DFT results

B2 RuTa (Pm-3m) | WC | average DOS within approximately ±0.2 eV of the Fermi level: 1.486 states/eV per atom
Re₂SSe₇W₂ (P3m1) | r²SCAN+D3(BJ) | average DOS within approximately ±0.4 eV of the Fermi level: 0.512 states/eV per atom
Ge2SeTe, sheet, -1% uniaxial strain in its plane, at right angles to a shortest lattice vector | LDA+SOC (remark: doubtful) | CBM effective mass: 0.17 m_0
Al₃B₂GaN₆ (P3m1) | PET-MAD-S 1.6 (machine-learned potential) | average volume per atom: 9.1 Å^3/atom
B₂Fe₂Na₂O₇ (P-31c) | r²SCAN | largest atomic spin magnetic moment: 3.980 μB
BaHfO₆SnSr (Pmmm) | r²SCAN+rVV10 | theoretical band gap: 4.35 eV
GeO₄Si (C2), -3.6% (001) biaxial strain, out-of-plane dimension fixed | GLLB-SC | theoretical band gap: 7.41 eV
SSe₂TeTi₂ (P3m1), at 2 gigapascals | PBE+D3(BJ) | average volume per atom: 20.5 Å^3/atom
hcp Ag (P63/mmc), +2.4% biaxial strain in the (10-10) plane | optB88-vdW (remark: doubtful) | E(ε) − E(0): 9.018 meV per atom
InBP2 (P-4m2) | PET-MAD-S 1.6 (machine-learned potential) | lowest zone-centre optic mode frequency (negative when imaginary): 142.6 cm-1
MnNiS₂ (R-3m) | r²SCAN (remark: doubtful) | average DOS within approximately ±0.2 eV of the Fermi level: 0.716 states/eV per atom | spin polarisation of the electronic states near the Fermi level: -26.02 %
Mo4FeSe8 (F-43m) | GGA-PBEsol | average DOS within approximately ±0.4 eV of the Fermi level: 0.722 states/eV per atom | spin polarisation of the electronic states near the Fermi level: -15.48 % | largest atomic spin magnetic moment: 3.425 μB
Ni6BSi2 (P-62m) | PW91 | theoretical band gap: 0.00 eV
Ge₂SnTe₃ (Immm) | WC | average volume per atom: 28.4 Å^3/atom
ZrNbN2 (P-3m1) | WC | average DOS within approximately ±0.4 eV of the Fermi level: 0.413 states/eV per atom
MoN₇Nb₆ (R-3m) | LAK | average DOS within approximately ±0.4 eV of the Fermi level: 0.573 states/eV per atom
CGe₂Si (P-6m2), at 1 gigapascals | DFT-LDA | average volume per atom: 19.2 Å^3/atom
Li₂O₆TiW (R3) | PET-OMat-S (machine-learned potential) (remark: without LO-TO splitting) | maximum zone-center phonon frequency (no LO-TO splitting): 783 cm-1
Mg₇S₃Se₂Te₂ (Imm2) | SevenNet-l3i5 (machine-learned potential) | Voigt–Reuss–Hill shear modulus: 17.40 GPa | Hill-averaged Young's modulus: 45.96 GPa
In5GaS6, sheet, on the lattice of In5GaSe6 | DFT-LDA (remark: doubtful) | conduction band minimum below the vacuum level: 5.14 eV
AlB₃N₄ (C2/m) | PBE+D3(BJ) | theoretical minimum direct band gap: 2.425 eV
FeO₆Pb₂Ta (P4/mmm) | PET-OMat-S (machine-learned potential) (remark: not the ground state) | Voigt–Reuss–Hill shear modulus: 78.19 GPa | Hill-averaged Young's modulus: 201.7 GPa | C11: 309.4 GPa | C12: 101.0 GPa | C13: 97.70 GPa | C33: 237.4 GPa
N₄Nb₃Ta (C2), ordered, space group C2, 44% unlike pairs | PET-OMat-S (machine-learned potential) | Voigt–Reuss–Hill shear modulus: 218.1 GPa | Hill-averaged Young's modulus: 534.8 GPa | maximum zone-centre vibrational frequency of the computational cell: 611.4 cm-1 | energy difference ΔE with respect to the C2 arrangement having 50% dissimilar-atom pairs: -0.050 meV per atom
MgGeNP (P3m1), +2% uniaxial strain along [11-20], other dimensions held | GGA-PBEsol | hole conductivity effective mass (directional harmonic mean): 0.312 m_0 | E(ε) − E(0): 3.503 meV per atom | stress along the uniaxial loading direction (positive for tension): 3.287 GPa